DFT results

[LDA+U] BeLiVO4 (beryllium lithium vanadium oxide) (I-4, no. 82): conduction-band effective mass = 3.63 m_e
[r²SCAN] Mo-Ir-Zn compound Mo2IrZn (P4/mmm, no. 123): ΔH_f = 0.02 eV atom⁻¹
[PBEsol] AgTlTe (silver thallium telluride) (Pnma, no. 62), -0.8% biaxial strain in the (001) plane: lowest zone-center optical phonon frequency (negative if imaginary) = 25.48 cm-1
[r2SCAN+SOC] η-AuSn4 (Ccce), +0.8% uniaxial strain along [100]: density of states within about 0.2 eV of the Fermi energy = 0.414 states/eV per atom, strain energy per atom = 0.382 meV atom⁻¹, uniaxial normal stress (compression negative) = 0.437 GPa
[PBEsol] RbAu3Te2 (rubidium gold telluride) (P-3m1, no. 164): theoretical lowest direct band-gap energy E_dir = 1.463 eV
[PBEsol] CaPbTe2 (calcium lead telluride) (Cmmm, no. 65): maximum phonon frequency at Γ (simulation cell) = 155.6 cm-1
[LDA] CsAgPo (P4/nmm): theoretical band gap E_g = 0.26 eV
[HSE06] CaFe2O3 (calcium iron oxide) (Immm, no. 71): maximum spin magnetic moment on a single atom = 3.586 Bohr magnetons
[PBEsol] ordered Hf0.5Ti0.5Au (P4mm, no. 99), at 10 GPa: volume per atom = 16.7 A^3/atom
[LAK] Heusler ScNi2Sn: density of states within about 0.2 eV of the Fermi energy = 0.608 states/eV per atom, ⟨v_F⟩ = 3.815 10⁵ m/s
[SevenNet-0 (machine-learned potential)] Hf2CoP (hafnium cobalt phosphide) (Amm2, no. 38): ΔH_f = -0.93 eV atom⁻¹
[PET-OMat-S (machine-learned potential)] Mo-Pt-Ni compound Mo2PtNi (Pmm2, no. 25): modulus of rigidity (Hill average) = 100.3 GPa, isotropic Young's modulus in the Voigt–Reuss–Hill (VRH) scheme = 264.6 GPa, VRH Poisson's ratio = 0.320, v_L (polycrystal) = 5.418 km/s, polycrystalline transverse sound velocity = 2.790 km/s, Debye temperature derived from elastic moduli = 382.6 K
[vdW-DF-cx] Mg-Cu-Ga compound MgCu2Ga (P4/mmm, no. 123): density of states within about 0.2 eV of the Fermi energy = 0.268 states/eV per atom, ⟨v_F⟩ = 11.04 10⁵ m/s
[PBEsol] Rb2SiCl6 (Fm-3m, no. 225) (remark: without LO-TO splitting): ω_max(Γ) = 414 cm-1
[PET-OMAD-S (machine-learned potential)] Pb5SSe3Te (R3m, no. 160): modulus of rigidity (Hill average) = 22.42 GPa, isotropic Young's modulus in the Voigt–Reuss–Hill (VRH) scheme = 58.11 GPa, stiffness matrix element C11 = 76.71 GPa, stiffness matrix element C12 = 25.44 GPa, stiffness matrix element C13 = 40.32 GPa, stiffness matrix element C33 = 61.24 GPa
[PBEsol] D019 Mg3Y: volume per atom = 24.4 A^3/atom
[r²SCAN] Ba3SrGa4Si4 (barium strontium gallium silicide) (P-6m2, no. 187), -0.75% uniaxial strain along [0001]: density of states within about 0.4 eV of the Fermi energy = 0.401 states/eV per atom, strain energy per atom = 0.399 meV atom⁻¹, uniaxial normal stress (compression negative) = -0.626 GPa
[LDA] Ti-Ir-Rh compound Ti4IrRh (P4/mmm, no. 123): ΔH_f = -0.69 eV atom⁻¹
[HSE12s] AlB2-type YB2 (P6/mmm): density of states within about 0.4 eV of the Fermi energy = 0.249 states/eV per atom
[LDA+SOC] Mg-La-Ti compound Mg6LaTi (P4/mmm, no. 123) (remark: not the ground state): density of states within about 0.2 eV of the Fermi energy = 0.744 states/eV per atom, maximum spin magnetic moment on a single atom = 0.002 Bohr magnetons
[TM] ScSI (R-3m): harmonic mean of the directional hole effective masses = 0.760 m_e
[SG4] MgZnTiSnO6 (R3, no. 146) (remark: doubtful: it includes the strain energy of another functional's geometry): E_mix (ref. Zn2TiSnO6 and Mg2TiSnO6, both R3) = -8.656 meV atom⁻¹
[LAK] MgGaAlSe2STe (P1, no. 1): volume per atom = 27.3 A^3/atom
[PBEsol] Mn3Pb (P63/mmc): bulk modulus B_0 = 133 GPa
[HSE06] LaAuIn2Si (lanthanum gold indium silicide) (Imm2, no. 44) (remark: without LO-TO splitting): ω_max(Γ) = 330 cm-1
[LDA] Sr-Ag compound SrAg5 (P6/mmm, no. 191), -1.5% biaxial strain in the (11-20) plane: theoretical band gap E_g = 0.00 eV
[r2SCAN+rVV10] GeSiC (Imm2, no. 44), -1.5% uniaxial strain along [100]: volume per atom = 14.0 A^3/atom
[HSE06] MgRh2PdB (magnesium rhodium palladium boride) (P4/mmm, no. 123): lowest zone-center optical phonon frequency (negative if imaginary) = 86.43 cm-1
[HSE06] VPbO2 (R-3m), +2% uniaxial strain along [11-20]: volume per atom = 14.4 A^3/atom
[DD-RSH-CAM] HgZn3Se3Te (P3m1, no. 156): theoretical lowest direct band-gap energy E_dir = 1.389 eV
[PBEsol] Cd3HgSb4P4 (R3m, no. 160) (remark: doubtful): density of states within about 0.4 eV of the Fermi energy = 0.367 states/eV per atom
[r²SCAN] Au3Cu (Pm-3m) (remark: without LO-TO splitting): ω_max(Γ) = 156 cm-1